r2SCAN+rVV10 with HSE06 band edges run on RuAl (110) coating on wurtzite-structured BeO (10−10) finished: E_c − E_F at the interface = 5.18 eV
r2SCAN+rVV10 with HSE06 band edges run on orthorhombic PtGe2 (110) on top of monoclinic MgWO4 (110) (remark: this method failed a lab check: a barrier's change between two metals on one substrate) finished: E_c − E_F at the interface = 0.470 eV, E_F − E_v at the interface = 4.34 eV
r2SCAN+rVV10 with HSE06 band edges run on hexagonal Mg (0001) on top of cubic Li2Se (111) (remark: this method failed a lab check: a barrier's change between two metals on one substrate) finished: E_c − E_F at the interface = 1.75 eV, E_F − E_v at the interface = 1.93 eV
r2SCAN+rVV10 with HSE06 band edges run on 3C-Ag (100) on top of trirutile MgSb2O6 (100) (remark: this method failed a lab check: a barrier's change between two metals on one substrate) finished: E_c − E_F at the interface = 0.258 eV, E_F − E_v at the interface = 3.01 eV
r2SCAN+rVV10 with HSE06 band edges run on Cu3Au-type VIr3 (111) on top of low-BaSi2O5 (100) (remark: this method failed a lab check: a barrier's change between two metals on one substrate) finished: E_c − E_F at the interface = 4.59 eV, E_F − E_v at the interface = 2.09 eV
r2SCAN+rVV10 with HSE06 band edges run on Fm-3m Al(110) on Fd-3m La2Zr2O7(110) (remark: this method failed a lab check: a barrier's change between two metals on one substrate) finished: E_c − E_F at the interface = 1.07 eV, E_F − E_v at the interface = 4.47 eV
r2SCAN+rVV10 with HSE06 band edges run on Pm-3m HfRu(110) on Fddd Sc2Te3(001) (remark: this method failed a lab check: a barrier's change between two metals on one substrate) finished: E_c − E_F at the interface = 0.158 eV, E_F − E_v at the interface = 0.170 eV
r2SCAN with HSE06 band edges run on Cd on a BAs (001) substrate (remark: this method failed a lab check: a barrier's change between two contacts on one III–V crystal; this method failed a lab check: a barrier's change between two nitrides or other such compounds on Si or Ge) finished: E_c − E_F at the interface = 1.62 eV, E_F − E_v at the interface = 0.145 eV
r2SCAN+rVV10 with HSE06 band edges run on orthorhombic ZrSi (010) on top of hexagonal InN (11-20) (remark: this method failed a lab check: a barrier's change between two metals on one substrate) finished: E_c − E_F at the interface = -0.817 eV, E_F − E_v at the interface = 1.50 eV
r2SCAN+rVV10 with HSE06 band edges run on orthorhombic Cu2GeTe3 (101) on top of wurtz-stannite Cu2MgSiSe4 (110) (remark: this method failed a lab check: a barrier's change between two metals on one substrate) finished: E_c − E_F at the interface = 1.07 eV, E_F − E_v at the interface = 1.05 eV
r2SCAN+rVV10 with HSE06 band edges run on cubic LaPd3 (100) on top of hexagonal MnTe (10-10) (remark: this method failed a lab check: a barrier's change between two metals on one substrate) finished: E_c − E_F at the interface = 0.909 eV, E_F − E_v at the interface = 0.156 eV
r2SCAN+rVV10 with HSE06 band edges run on Cu (001) coating on lithium niobate-structured LiTaO3 (10−10) finished: E_c − E_F at the interface = 1.36 eV
r2SCAN+rVV10 with HSE06 band edges run on Pbcn W2C(010) on Cmc21 Y3GaO6(110) (remark: this method failed a lab check: a barrier's change between two metals on one substrate) finished: E_c − E_F at the interface = 1.37 eV, E_F − E_v at the interface = 4.06 eV
r2SCAN+rVV10 with HSE06 band edges run on hexagonal YSi2 (11-20) on top of trigonal BiPO4 (0001) (remark: this method failed a lab check: a barrier's change between two metals on one substrate) finished: E_c − E_F at the interface = 1.56 eV, E_F − E_v at the interface = 3.53 eV
r2SCAN+rVV10 with HSE06 band edges run on hcp Er (0001) on top of tetragonal CdZnTe2 (112) [zincblende (110)], fit 3 (remark: this method failed a lab check: a barrier's change between two metals on one substrate; 4f levels left out) finished: E_c − E_F at the interface = 0.393 eV, E_F − E_v at the interface = 1.14 eV
r2SCAN+rVV10 with HSE06 band edges run on 3C-Ag (100) on top of monoclinic Y2Si2O7 (110) (remark: this method failed a lab check: a barrier's change between two metals on one substrate) finished: E_c − E_F at the interface = 2.49 eV, E_F − E_v at the interface = 4.12 eV
r2SCAN+rVV10 with HSE06 band edges run on Pm-3n Mo3Ga(111) on P-3m1 TiS2(0001) (remark: this method failed a lab check: a barrier's change between two metals on one substrate) finished: E_c − E_F at the interface = 0.247 eV, E_F − E_v at the interface = 0.367 eV
r2SCAN+rVV10 with HSE06 band edges run on hexagonal BaAg5 (11-21) on top of orthorhombic CaSO4 (001) (remark: this method failed a lab check: a barrier's change between two metals on one substrate) finished: E_c − E_F at the interface = 2.84 eV, E_F − E_v at the interface = 5.37 eV
r2SCAN+rVV10 with HSE06 band edges run on hexagonal MoP (10-11) on top of tetragonal CdZnTe2 (100) [zincblende (110)] (remark: this method failed a lab check: a barrier's change between two metals on one substrate) finished: E_c − E_F at the interface = 1.29 eV, E_F − E_v at the interface = 0.241 eV
r2SCAN+rVV10 with HSE06 band edges run on tetragonal NbP (101) on top of cubic perovskite RbGeI3 (110) (remark: this method failed a lab check: a barrier's change between two metals on one substrate) finished: E_c − E_F at the interface = 1.14 eV, E_F − E_v at the interface = -0.782 eV
r2SCAN+rVV10 with HSE06 band edges run on face-centered cubic Au (110) on top of orthorhombic LaLuO3 (100) (remark: this method failed a lab check: a barrier's change between two metals on one substrate) finished: E_c − E_F at the interface = 3.87 eV, E_F − E_v at the interface = 2.69 eV
r2SCAN+rVV10 with HSE06 band edges run on cubic Laves phase LuIr2 (100) on top of tetragonal Ba2OTe (001) (remark: this method failed a lab check: a barrier's change between two metals on one substrate) finished: E_c − E_F at the interface = 0.471 eV, E_F − E_v at the interface = 1.94 eV
r2SCAN+rVV10 with HSE06 band edges run on Fm-3m Pt(100) on I-42m Cu2CdGeSe4(001) (remark: this method failed a lab check: a barrier's change between two metals on one substrate) finished: E_c − E_F at the interface = 0.0361 eV, E_F − E_v at the interface = 0.792 eV
r2SCAN+rVV10 with HSE06 band edges run on 3C-Ag (110) on top of tetragonal HgCdTe2 (100) [zincblende (110)], fit 2 (remark: this method failed a lab check: a barrier's change between two metals on one substrate) finished: E_c − E_F at the interface = 0.00377 eV, E_F − E_v at the interface = 0.429 eV